Calculated properties

1. Al3PAs2 in C2/m: r²SCAN atomic volume 17 Å³/atom